Simulation summary

Formula	Space group	Functional	Computed band gap [eV]
orthorhombic HfGaSi	Imma	WC	0.00
monoclinic La2AlSbTe6	Cm	HSE06+D3(BJ)	0.99